DFT results

| crystal | system | theory | remark | ν_res for phonon scattering [THz] |
|---|---|---|---|---|
| 4H-SiC | Ge incorporated on the C sublattice, 4H, C(h) site, charge state +2, 2 unpaired electrons | PBEsol (partly with r2SCAN force constants) + T-matrix | not checked against measurements; the defect's scattering is probably a little low; a weak resonance can come from the cell's size; leaves out scattering by the defect's spin or reorientation; rough, as its electronic state depends on the k-points; the force constants are rough; sensitive to a small gap between the defect's levels | 2.9 |